Simulation summary

1. gaseous IrBr4⁺, singlet, cation of: iridium tetrabromide: r2SCAN-D4//ωB97X-D3(BJ) singlet-to-triplet electronic energy change 0.46 eV